Formula & Symmetry & Method & Result & observed \\
\hline
S3 Sb2 & Fdd2 & TASK & calculated smallest direct gap 2.479 eV & S3 Sb2 (Pnma): smallest direct gap 1.72 eV (single crystal, direct, optical absorption) \\
Te & P41 & PET-MAD-S 1.6+D3(BJ) (machine-learned potential) & lowest optical phonon at the zone centre (negative if imaginary) 21.02 cm⁻¹ & - \\